Within r²SCAN, the (10-10) face of MgSc2B6 (space group P6/mmm, No. 191) (film thickness 9.3 Å) is found to have a D(E) averaged from about 0.2 eV below to about 0.2 eV above EF of 0.228 states/eV per atom. The (100) face of CaAu2Si2 (space group I4/mmm, No. 139) (film thickness 8.6 Å) was studied in HSE12+SOC, where its theoretical E_gap equals 0.00 eV. MgCuSb (space group Cmc21) was studied in PBEsol, where its D(E) averaged from about 0.4 eV below to about 0.4 eV above EF equals 0.166 states/eV per atom. Within HSE06, the (100) surface of Mn2Fe5Co (space group I4mm) (5.9 Å film) is found to have a theoretical E_gap of 0.00 eV. The (100) surface of AgCuAl2S4 (space group I-42m) (8.0 Å film) was studied in HSE06 (remark: doubtful: it includes the strain energy of another functional's geometry), where its E_surf equals 1.17 J/m^2. Within optB88-vdW, IrNi2CuAl4 (space group Pmm2, No. 25) (remark: doubtful: it includes the strain energy of another functional's geometry) is found to have a formation enthalpy of -0.62 eV/atom. Ca2Rh3Pt (space group R-3m, No. 166) was studied in r²SCAN, where its D(E) averaged from about 0.4 eV below to about 0.4 eV above EF equals 0.764 states/eV per atom. Within mBEEF, Rh2AuIn (space group P4/mmm, No. 123) is found to have a D(E) averaged from about 0.4 eV below to about 0.4 eV above EF of 0.824 states/eV per atom. Within r2SCAN+D3(BJ), the neutral As vacancy (VAs) (site 3 of 4) in In5Al2As7 (space group I-4m2, No. 119) (28-atom supercell, elemental reference states) is found to have a defect formation energy of 3.30 eV. Within HSE12s, the (100) surface of MnPt7Si2 (space group I4/mmm) (3.9 Å film) (remark: not the ground state) is found to have a D(E) averaged from about 0.2 eV below to about 0.2 eV above EF of 0.286 states/eV per atom, a spin polarisation in the vicinity of the Fermi level of -8.95 % and a max. atomic spin moment ms of 4.560 μB. The (100) face of LaCuS2 (space group Pnma, No. 62) (film thickness 7.2 Å) was studied in r²SCAN, where its E_surf equals 0.55 J/m^2. The (010) face of BeCdHgTe3 (space group Cm, No. 8) (film thickness 10.9 Å) was studied in HSE06, where its electron affinity (EA) equals 3.53 eV.